K2SiS3 (C2/m) by r²SCAN+rVV10 → principal component of the electric field gradient at the silicon site -3.59 ×10²¹ V/m², Si-site field-gradient asymmetry parameter 0.72
Au3SbS3 (P21/c) by r²SCAN+rVV10 → principal component of the electric field gradient at the antimony site -18.7 ×10²¹ V/m², Sb-site field-gradient asymmetry parameter 0.10, abs(C_Q) for Sb 246 MHz, highest Sb NQR frequency 73.5 MHz
Mg2Ag3Ge (P63/mmc) by r2SCAN → principal component of the electric field gradient at the germanium site -5.25 ×10²¹ V/m², Ge-site field-gradient asymmetry parameter 0.00, abs(C_Q) for Ge 24.9 MHz, highest Ge NQR frequency 4.14 MHz
MgTi2FeIr2Al2 (P-4m2) by r2SCAN → principal component of the electric field gradient at the magnesium site 0.19 ×10²¹ V/m², Mg-site field-gradient asymmetry parameter 0.00, abs(C_Q) for Mg 0.904 MHz, highest Mg NQR frequency 0.271 MHz, principal component of the electric field gradient at the titanium site -1.61 ×10²¹ V/m², Ti-site field-gradient asymmetry parameter 0.79
InSCl (P21/c) by r²SCAN+rVV10 → principal component of the electric field gradient at the indium site -17.5 ×10²¹ V/m², In-site field-gradient asymmetry parameter 0.61, abs(C_Q) for In 327 MHz, highest In NQR frequency 52.8 MHz, principal component of the electric field gradient at the sulfur site -5.95 ×10²¹ V/m², S-site field-gradient asymmetry parameter 0.47
SrSiAs2 (I-42d) by r²SCAN+rVV10 → principal component of the electric field gradient at the arsenic site 13.9 ×10²¹ V/m², As-site field-gradient asymmetry parameter 0.72, abs(C_Q) for As 104 MHz, highest As NQR frequency 56.5 MHz
LaCo2B2N (I4/mmm) by r2SCAN → principal component of the electric field gradient at the lanthanum site 1.81 ×10²¹ V/m², La-site field-gradient asymmetry parameter 0.00, abs(C_Q) for La 9.03 MHz, highest La NQR frequency 1.94 MHz, principal component of the electric field gradient at the cobalt site 4.49 ×10²¹ V/m², Co-site field-gradient asymmetry parameter 0.00
Li3Rh3GeO8 (R-3m) by r2SCAN → principal component of the electric field gradient at the germanium site 3.46 ×10²¹ V/m², Ge-site field-gradient asymmetry parameter 0.00, abs(C_Q) for Ge 16.4 MHz, highest Ge NQR frequency 2.73 MHz
MgGa5O8 (F-43m) by r2SCAN → principal component of the electric field gradient at the magnesium site 0.00 ×10²¹ V/m²
EuCoSiN (P4/nmm) by r2SCAN → principal component of the electric field gradient at the cobalt site 0.56 ×10²¹ V/m², Co-site field-gradient asymmetry parameter 0.00, abs(C_Q) for Co 5.69 MHz, highest Co NQR frequency 1.22 MHz, principal component of the electric field gradient at the silicon site -2.49 ×10²¹ V/m², Si-site field-gradient asymmetry parameter 0.00
Mg2Si2As3P (C2) by r2SCAN → principal component of the electric field gradient at the phosphorus site -6.81 ×10²¹ V/m², P-site field-gradient asymmetry parameter 0.91
K2NiF4-type Rb2MgF4 by r2SCAN → principal component of the electric field gradient at the rubidium site 0.25 ×10²¹ V/m², Rb-site field-gradient asymmetry parameter 0.00, abs(C_Q) for Rb 0.814 MHz, highest Rb NQR frequency 0.407 MHz, principal component of the electric field gradient at the magnesium site -0.78 ×10²¹ V/m², Mg-site field-gradient asymmetry parameter 0.00
1T-NbTe2 (P-3m1) by r²SCAN+rVV10 → principal component of the electric field gradient at the niobium site -7.88 ×10²¹ V/m², Nb-site field-gradient asymmetry parameter 0.00, abs(C_Q) for Nb 61.0 MHz, highest Nb NQR frequency 10.2 MHz, principal component of the electric field gradient at the tellurium site -12.2 ×10²¹ V/m², Te-site field-gradient asymmetry parameter 0.00
AgPdF6 (P-1) by r2SCAN → principal component of the electric field gradient at the silver site -22.9 ×10²¹ V/m², Ag-site field-gradient asymmetry parameter 0.30
ZrMnSi (Pnma) by r2SCAN → principal component of the electric field gradient at the zirconium site 2.45 ×10²¹ V/m², Zr-site field-gradient asymmetry parameter 0.44, abs(C_Q) for Zr 10.4 MHz, highest Zr NQR frequency 3.01 MHz, principal component of the electric field gradient at the manganese site 1.66 ×10²¹ V/m², Mn-site field-gradient asymmetry parameter 0.88
AgPdBr5 (C2/c) by r²SCAN+rVV10 → principal component of the electric field gradient at the silver site 4.19 ×10²¹ V/m², Ag-site field-gradient asymmetry parameter 0.34